Calculated properties

BNbRe in Pmma was studied in r2SCAN, where its formation energy per atom equals -0.58 eV atom⁻¹.

Within r²SCAN+rVV10, Cs<sub>2</sub>I<sub>3</sub> in P4/mmm is found to have a formation energy per atom of -1.42 eV atom⁻¹.

Se<sub>2</sub>Ta in P6<sub>3</sub>/mmc was studied in PBE, where its formation energy per atom equals -0.82 eV atom⁻¹.

Cl<sub>3</sub>CrTl in P3<sub>1</sub>21 was studied in r²SCAN+U, where its formation energy per atom equals -1.29 eV atom⁻¹.

AsCsMn<sub>2</sub>Po in C2/m was studied in r²SCAN+rVV10, where its formation energy per atom equals -0.68 eV atom⁻¹.

Within r2SCAN, AlNaSi in P4/nmm is found to have a formation energy per atom of -0.15 eV atom⁻¹.

Within r²SCAN+U+rVV10, F<sub>8</sub>MnSb in C2/c is found to have a formation energy per atom of -2.52 eV atom⁻¹.

CoF<sub>4</sub>Li in P2<sub>1</sub>/c was studied in r²SCAN+U, where its formation energy per atom equals -2.48 eV atom⁻¹.

Within r²SCAN+rVV10, K4Li2Hg2S5 in Imm2 is found to have a formation energy per atom of -1.04 eV atom⁻¹.

Within r2SCAN, BiF<sub>3</sub> in Cmcm is found to have a formation energy per atom of -2.59 eV atom⁻¹. Experimentally, BiF3 (phase not stated) has a formation enthalpy of -900 kJ/mol (298 K).

Within r²SCAN+rVV10, Y(OH)<sub>3</sub>·H<sub>2</sub>O in Pc is found to have a formation energy per atom of -1.79 eV atom⁻¹.

NiS<sub>4</sub>Ti<sub>2</sub> in Cm was studied in r²SCAN+rVV10, where its formation energy per atom equals -1.36 eV atom⁻¹.

CoGeMn in F-43m was studied in r2SCAN, where its formation energy per atom equals -0.06 eV atom⁻¹.

Rb3Mo2F9 in R3m was studied in r²SCAN+U, where its formation energy per atom equals -2.90 eV atom⁻¹.

Li<sub>10</sub>Mn<sub>2</sub>O<sub>7</sub> in C2 was studied in PBE, where its formation energy per atom equals -1.75 eV atom⁻¹.

Cs<sub>2</sub>F<sub>6</sub>Zr in Fm-3m was studied in r²SCAN0, where its formation energy per atom equals -3.74 eV atom⁻¹.

Within PBE, AsNbOs in Pnma is found to have a formation energy per atom of -0.23 eV atom⁻¹.

Within r2SCAN, Hf<sub>2</sub>NiPt in Pmn2<sub>1</sub> is found to have a formation energy per atom of -0.83 eV atom⁻¹.

Within r2SCAN, BiAlIrO6 in P-31c is found to have a formation energy per atom of -1.60 eV atom⁻¹.

Within r²SCAN+rVV10, Br<sub>3</sub>RbSr in Pnma is found to have a formation energy per atom of -2.25 eV atom⁻¹.

Within r2SCAN, Gd<sub>2</sub>NiO<sub>6</sub>Sn in P2<sub>1</sub>/c is found to have a formation energy per atom of -2.67 eV atom⁻¹.

Within r²SCAN+U, BaNaO<sub>4</sub>V in P3 is found to have a formation energy per atom of -2.76 eV atom⁻¹.

Within r²SCAN+U, LiBe2MoO4 in R-3m is found to have a formation energy per atom of -2.32 eV atom⁻¹.

Within r²SCAN+rVV10, BiP<sub>2</sub>RbS<sub>6</sub> in P2<sub>1</sub> is found to have a formation energy per atom of -0.64 eV atom⁻¹.

Within r2SCAN, Au<sub>2</sub>Ba<sub>2</sub>BiSb in P-6m2 is found to have a formation energy per atom of -1.00 eV atom⁻¹.

Li4BO2I3 in C2 was studied in PBE, where its formation energy per atom equals -1.65 eV atom⁻¹.

Within PBE, OsSSb in P2<sub>1</sub>/c is found to have a formation energy per atom of -0.24 eV atom⁻¹.

CrMnO<sub>3</sub> in Im-3 was studied in r2SCAN, where its formation energy per atom equals -2.17 eV atom⁻¹.

As<sub>3</sub>Li<sub>5</sub>Mo in C2/m was studied in r2SCAN, where its formation energy per atom equals -0.64 eV atom⁻¹.

As<sub>2</sub>Mg<sub>4</sub>Mn<sub>2</sub>Te<sub>3</sub> in R-3m was studied in r²SCAN+rVV10, where its formation energy per atom equals -0.79 eV atom⁻¹.

Within PBE, F<sub>6</sub>FeGd in Fm-3m is found to have a formation energy per atom of -3.10 eV atom⁻¹.

Within r²SCAN+U, CoMnFeO4 in Imma is found to have a formation energy per atom of -1.69 eV atom⁻¹.